[LAK] Ta2Nb3C2N3 (Amm2): computed band gap Eg = 0.00 eV
[r2SCAN0] ordered BiTe0.5Se0.5 (P3m1), +0.5% uniaxial strain along [11-20] (remark: doubtful: the step to a band edge, which was taken from another method's bands, may not hold here): computed band gap Eg = 0.78 eV
[DFT-r2SCAN] Hf2TiNbN4 (R3m), +2% biaxial strain in the (0001) plane: computed band gap Eg = 0.00 eV
[DFT-PBEsol] BaSrSb4O12 (P2/m): computed band gap Eg = 3.06 eV